| Formula | Symmetry | System | Functional | Magnetization M [Bohr magnetons per atom] | experimental value |
|---|---|---|---|---|---|
| VPtAl | P63/mmc, No. 194 | in the unit cell of MnPtAl | DFT-r2SCAN | 0.76 | - |
| CrPt6In | P4/mmm | - | PBEsol+SOC | 0.29 | - |
| Cr3AgSe8 | C2/m, No. 12 | opposite spins on successive (010) layers | HSEsol | 0.00 | - |
| Li3NiO2 | P42/mnm, No. 136 | - | LDA+SOC | 0.17 | - |
| V2Pd3Pt3 | Pmmm, No. 47 | - | DFT-HSE06 | 0.28 | - |
| USn | R-3m, No. 166 | uniaxially strained by +0.8% along [0001] | DFT-r2SCAN | 1.18 | - |
| TiCo2Ge | P42/mmc, No. 131 | - | DFT-PBEsol | 0.37 | TiCo2Ge (phase not stated): saturation moment per atom 0.485 μB (5 K, SQUID magnetometry) |
| Co4ZnSi3 | R3, No. 146 | -0.8% (0001) biaxial strain | DFT-PBEsol | 0.18 | - |
| Pd4Co4Si3Ge | Pm, No. 6 | - | DFT-HSE06 | 0.50 | - |
| Ti4CoCu | P4/mmm, No. 123 | -0.5% (110) biaxial strain | DFT-r2SCAN | 0.12 | - |
| Na4Mn3ZnF12 | Im-3m, No. 229 | - | DFT-r2SCAN | 0.25 | - |
| NdRu2CP | Cmcm, No. 63 | - | OFR2 | 0.61 | - |